Calculations on Ag5Au7 (C2/m) with r2SCAN yield a formation enthalpy of -0.1 eV atom⁻¹.
Calculations on CrCo2Ir (Cmcm) with r2SCAN yield a N(EF) with SOC of 0.57 per eV per atom and a cohesive energy with SOC of 4.83 eV atom⁻¹.
Calculations on francium cadmium chloride (FrCdCl3) (Pm-3m, no. 221) with r²SCAN+rVV10 shifted to the HSE06 gap yield a static index of refraction (electronic only) of 1.82, a high-frequency dielectric constant ε∞ of 3.33, a real part of the complex refractive index at 589 nm of 1.86, an Abbe value of 31, a direct optical absorption onset E_onset at 1 μm⁻¹ of 3.69 eV and a theoretical absorption edge offset above Eg of 0.54 eV.
Calculations on B2 MgSc (Pm-3m, no. 221) with r2SCAN yield a Curie-Weiss temperature θCW of 51 K.